[BEEF-vdW] PtPdNi2, (11-20)-cut slab, with a thickness of about 8 Å: computed band gap = 0.00 eV
[hybrid DFT (HSE06)] beta-Cr2N, (10-10) surface, 4.1 Å thick film: computed band gap = 0.00 eV [experimental value: bulk Cr2N (P-31m): band gap = 0 eV (metallic, no gap)]